Calculated properties

We ran DD-RSH-CAM on BeAsP (Pna21) and found that its calculated smallest direct gap is 2.368 eV.
When FePt3B4 (Pmm2) is calculated with MACE-MPA-0 (machine-learned potential), the lowest optical phonon at the zone centre (negative if imaginary) is -166.4 cm⁻¹.